Calculated properties

Crystal; System; Functional; Remark; net growth per cycle (GPC) of Ru at 100 °C [atoms/nm²]; net growth per cycle (GPC) of Ru at 200 °C [atoms/nm²]
ruthenium thermal ALD on the Ru(10-11) surface by alternating Ru(Me-amd)2(CO)2 and O2 pulses; doses: 10 Pa for 2 s then 100 Pa for 10 s, with 5 s purges, Me-amd: N,N'-dimethylacetamidinate; a mean-field microkinetic model on r2SCAN+rVV10//rev-vdW-DF2 (worse than guessing on published processes); "this model missed its lab check; the precursor already loosens a ligand as it lands; the model has no sink for the precursor's carbon, so any that stays limits growth; saturation is unsure, as dense layers rebuild the surface; no growth of Ru, with solid RuO2 favoured; that may be false, as this functional puts deposition too far uphill"; 0.00; 0.00